## CuGd2KS4 (No. 63)
r²SCAN results
crystal density: 4.86 g/cm3
ΔE vs. competing phases: -28 meV per atom
cohesive energy: 4.97 eV atom⁻¹